Calculated properties

With r2SCAN, we obtain for Sc8C4O (R-3m) a number of electrons outside the atoms per formula unit of 1.89.